First-principles data

Calculations on charge-compensated Y-doped tetragonal Hf₀.₂₅Zr₀.₇₅O₂ (P42/nmc) with Y on 6.25% of cation sites and vacancies on 1.56% of O sites (zero stress, one Zr₂₃Hf₇Y₂O₆₃ special quasirandom structure (SQS)) with r²SCAN (remark: the same calculation in r2SCAN+rVV10 missed its lab check) yield a ΔE vs. Pca2_1 of 15.2 meV per formula unit.

With r2SCAN with HSE06 band edges, we obtain for the Ge_As defect in ordered AlSb₀.₁₂₅As₀.₈₇₅ in No. 216 (ordered alloy, 24g site, 4 Al nearest neighbours at a mean 2.47 Å, under the growth conditions most favourable to the defect, Δμ_Ge = 0 eV, Δμ_As = -1.25 eV) (remark: not checked against measurements) a ΔEf(q = 0) with the Fermi energy at the VBM of 1.04 eV, a ΔEf(q = -1) with the Fermi energy at the VBM of 1.34 eV and a defect formation energy at mid-gap of 0.51 eV.

With RPBE//rev-vdW-DF2, we obtain for MoO2(acac)2 adsorbed on Mo(321) precovered with 5.4 CO per nm² (1.67 nm² cell, acac: acetylacetonate) (remark: the same calculation in rev-vdW-DF2 missed its lab check on clean surfaces) an Ead (negative = bound) of -1.17 eV.

With r2SCAN with a full core hole, we obtain for an O atom (neighbours Zn at 1.98 Å (which has 4 O), Zn at 2.11 Å (3 O), In at 2.13 Å (6 O), In at 2.16 Å (5 O); 2.82 Å from the defect) at an O vacancy (charge 0; the missing O was bonded to 2 In and 1 Zn; nearest metals Zn at 1.7 Å, In at 1.8 Å, In at 2.3 Å, Ga at 3.2 Å and Ga at 3.2 Å) in amorphous InGaZnO4 (cooled at 270 K/ps) (1 eV broadening, energy scale calibrated to ZnO's measured peak) (remark: not checked against measurements; a learned potential made the glass) an oxygen K-edge photoabsorption cross section at peak 1 of 3 of 0.88 Mb, a σ_peak (O K-edge, 2nd of 3 peaks) of 0.69 Mb and a σ_abs at the 3rd of 3 O K-edge peaks of 0.91 Mb.

With r²SCAN, we obtain for tin-doped P6₃mc InN with 2.78% substitution on the indium sublattice (8.9×10²⁰ dopant atoms/cm³) (without spin-orbit coupling, periodic arrangement of neutral dopant atoms, undoped bulk r2SCAN cell dimensions) (remark: the same calculation in HSE06 missed its lab check) an optical bandgap increase of the undoped host with as many excess electrons in a homogeneous neutralizing background of 1.728 eV, an electron optical effective mass (undoped host, same electron concentration, jellium background) of 0.427 m_e and a bare plasma frequency ωp of the dopant-free host with equally many electrons in jellium of 1.70 eV.

With ωB97X-D3(BJ), we obtain for gaseous Cr(CO)4(CNMe)⁻ (doublet, anion of: tetracarbonyl(methyl isocyanide)chromium) a length of the shortest bond between central Cr and ligand C of 1.811 Å, a longest Cr–C distance from the central atom to a ligand of 1.895 Å, a C-Cr-C bond angle (min.) of 88 degrees and a maximum C-Cr-C angle of 173 degrees.

Calculations on a neutral N atom on P's site in clean InP (110) facet (1.47 nm² surface cell) with r2SCAN+rVV10 yield an average nitrogen–host bond length in the first atomic layer of the surface of 2.11 Å, a mean distance from N in the second atomic layer to its bonded host neighbours of 2.22 Å, an average nitrogen–host bond length (nitrogen in the third atomic layer) of 2.24 Å, an average bond length between N and its host neighbors in the fourth atomic layer of 2.23 Å and an average N–host bond length for N in the sixth atomic layer of 2.24 Å.

With r²SCAN, we obtain for a Zn atom (bonded to 4 O; 3.75 Å from the defect) at interstitial H (charge -1; as a hydroxyl; nearest metals Zn at 2.3 Å, Zn at 2.5 Å, Zn at 2.5 Å, Zn at 2.5 Å and In at 2.8 Å) in amorphous In-Zn oxide (In:Zn = 1:5) (remark: not checked against measurements; a learned potential made the glass; it may ionize in a larger cell; metals trap two of the electrons, and in HSE06 such forms are almost never as stable as charge +1; includes a lasting rearrangement of the glass; without the cell's charged background, about 0.2 eV higher per unit of positive charge; with the core hole its sign may differ) a Zn 1s binding energy shift without final-state effects, relative to the Zn average in the defect-free film of -0.23 eV and an initial-state Zn 1s core-level shift (CLS) from the same atom's binding energy in the pristine structure of -0.36 eV.

With HSE06 (relaxed in HSE06), we obtain for an O vacancy in amorphous In-Zn oxide (In:Zn = 1:2) (156-atom sample no. 5, Fermi level at the conduction band minimum, against ½O2) (remark: a learned potential made the glass; not checked against measurements) a formation energy of the most favorable site in the +2 charge state of 1.58 eV.

Calculations on a C atom (in C10H8Mg; bonded to H, 2 C and Mg; one of 5 alike) of reacted MgCp2 (split into C10H8Mg (on Ta) and 2 × H (on Ta)) on bare Ta(110) (coverage 0.81 per nm²) with r2SCAN ΔSCF on r2SCAN+rVV10 geometries (remark: its lab check passed, but had no case like this; other products may be lower) yield a C 1s binding energy (referenced to the Fermi level, calibrated to one measured line) of 284.42 eV.

Calculations on hydrolysis of the Si–O bond in the SiO₂ cluster model Si(OH)F₂-OSiH₃ by H2O in aqueous solution (no additional explicit waters, 1 M etchant, associative pathway) with ωB97M-V/SMD//B3LYP-D4 (remark: this method missed its lab check) yield a ΔG‡ at 25 °C (maximum rise in G from the reactants or any prior minimum) of 120.7 kJ/mol and a log10 of the pseudo-first-order Eyring rate constant per bond in s⁻¹ at 25 °C in pure water of -8.4.

Calculations on a free-standing (10-10) film of 6 cation layers cut from wurtzite (P63mc) AlN (3×2 cell, bare, doped with 1 Y for Al per 92 Å² cell, dopants in the outermost cation layer) with r2SCAN on r2SCAN+rVV10 geometries (remark: not checked against measurements) yield a solution energy (taking up rock-salt YN and giving off wurtzite AlN) of -0.206 eV per Y and a ΔE_vac(doped) − ΔE_vac(undoped) with ΔE_vac taken as dopant-side face minus far face of -0.88 eV.

With GGA-PBEsol, we obtain for the band of the symmetric B-H stretch of BH2 bonded to two Ge (one mode per cell) at the reacting site after the step BH3(g) → BH2* + H* (at the two atoms of one dimer (bare Ge and bare Ge)) on clean Ge(001)-(2×1) surface (cell area 2.6 nm²) (remark: not checked against measurements; other bonds also changed, which the equation doesn't show; the product may have lower forms) an infrared intensity per cell for polarization perpendicular to the surface of 12 km/mol.

Calculations on C diffusion along the coincidence interface of Mo(110) with TiN(001) (lattices matched 12:10 by surface cells, in-plane rotation 26.2°, TiN lattice strained to fit by -1.9% and -4.1%) with GGA-PBEsol (remark: the same calculation in r2SCAN missed its lab check; an idealized interface) yield a Q along [1̄11] (formation + migration) of 2.35 eV, a Q along [11̄2] (formation + migration) of 2.35 eV, an activation energy in the easiest direction minus the bulk value of 1.01 eV and a Qgb,min − Q_bulk + E_seg of -1.73 eV.

With r2SCAN+rVV10, we obtain for C54-type TiSi₂(001), clean and reconstructed, after O adsorption at 7.7 nm⁻² (1.57 nm² surface cell) (remark: a rebuilt layer, which a real surface needn't reach; from a provisional projection) an average ICOHP per intact Si–Ti backbond prior to modification, for raised surface Si coordinated to 4 added O of -2.45 eV and an avg. intact Si-Ti back-bond ICOHP (after modification, lifted surface Si bonded to 4 added O) of -0.45 eV.

Calculations on the V_B–N complex in titanium diboride in No. 191 (N at a site neighboring 3 B) with r²SCAN yield a Bader charge on N of -1.98 e and a N Bader volume of 10.7 Å3.